{"compound": "KV2O5", "space_group": "P21/m", "method": "DFT (PBEsol)", "largest local moment [μ_B]": 0.32, "spontaneous magnetization [T]": 0.00, "energy gain of the FM state over the most stable alternative spin configuration [meV per magnetic atom]": -6}
{"compound": "CePmN2", "space_group": "R-3m", "method": "DFT (r2SCAN)", "remark": "4f moments left out; the magnetic order is undecided", "largest local moment [μ_B]": 0.48, "spontaneous magnetization [T]": 0.00, "absolute DOS spin polarization at EF [%]": 0.00, "energy gain of the FM state over the most stable alternative spin configuration [meV per magnetic atom]": -3}
{"compound": "Al3VO6", "space_group": "Pc", "method": "r2SCAN+U", "largest local moment [μ_B]": 1.51, "spontaneous magnetization [T]": 0.00, "energy gain of the FM state over the most stable alternative spin configuration [meV per magnetic atom]": -1}
{"compound": "Mn31N32Re", "space_group": "Pm-3m, #221", "method": "DFT (r2SCAN)", "largest local moment [μ_B]": 3.52, "spontaneous magnetization [T]": 0.04, "absolute DOS spin polarization at EF [%]": 1, "energy gain of the FM state over the most stable alternative spin configuration [meV per magnetic atom]": -107}
{"compound": "Ca3Fe12MnO48Ti16", "space_group": "Fmm2, #42", "method": "r2SCAN+U", "remark": "the magnetic order is undecided", "largest local moment [μ_B]": 4.31, "spontaneous magnetization [T]": 0.38, "energy gain of the FM state over the most stable alternative spin configuration [meV per magnetic atom]": -3}
{"compound": "CrFe7O48W12", "space_group": "R3, #146", "method": "r2SCAN+U", "remark": "the magnetic order is undecided", "largest local moment [μ_B]": 4.06, "spontaneous magnetization [T]": 0.02, "energy gain of the FM state over the most stable alternative spin configuration [meV per magnetic atom]": -7}
{"compound": "Ac4Al3FeO12", "space_group": "R-3m, #166", "method": "r2SCAN+U", "largest local moment [μ_B]": 3.92, "spontaneous magnetization [T]": 0.00, "energy gain of the FM state over the most stable alternative spin configuration [meV per magnetic atom]": -170}
{"compound": "neodymium iron garnet (Fe5Nd3O12)", "method": "r2SCAN+U", "remark": "4f moments left out", "largest local moment [μ_B]": 3.99, "spontaneous magnetization [T]": 0.23, "energy gain of the FM state over the most stable alternative spin configuration [meV per magnetic atom]": -193}
{"compound": "NbS2Sn", "space_group": "R-3m, #166", "method": "r2SCAN+rVV10", "remark": "the magnetic order is undecided", "largest local moment [μ_B]": 0.44, "spontaneous magnetization [T]": 0.06, "absolute DOS spin polarization at EF [%]": 28, "energy gain of the FM state over the most stable alternative spin configuration [meV per magnetic atom]": 3}
{"compound": "6H-perovskite Ba3DyO9Ru2", "method": "DFT (r2SCAN)", "remark": "4f moments left out", "largest local moment [μ_B]": 1.36, "spontaneous magnetization [T]": 0.00, "energy gain of the FM state over the most stable alternative spin configuration [meV per magnetic atom]": -19}
{"compound": "MnSc2Mo2O12", "space_group": "Pbcn", "method": "DFT (r2SCAN)", "remark": "the magnetic order is undecided", "largest local moment [μ_B]": 0.74, "spontaneous magnetization [T]": 0.04, "energy gain of the FM state over the most stable alternative spin configuration [meV per magnetic atom]": 0.0}
{"compound": "NaCl-type MnN", "measured": "MnN (θ, tetragonally distorted rocksalt, I4/mmm): ordered moment = 3.3 μB (for Mn, 298 K, neutron powder diffraction)", "method": "DFT (r2SCAN)", "largest local moment [μ_B]": 3.30, "spontaneous magnetization [T]": 0.00, "absolute DOS spin polarization at EF [%]": 0.00, "energy gain of the FM state over the most stable alternative spin configuration [meV per magnetic atom]": -121}